At the r2SCAN level, tetragonal Ba2MgZn4In3 intermetallic in P-4m2 shows a hyperbolic bandwidth of 0.00 eV and an avg. Im ε_inter for λ from 800 to 2500 nm of 27.
According to r²SCAN+rVV10, monoclinic sodium lanthanum neodymium selenide (Na3LaNd2Se6) in C2/m (remark: 4f levels left out) has an energy above the convex hull of 0.0 meV per atom and a crystal density of 4.93 g/cm^3.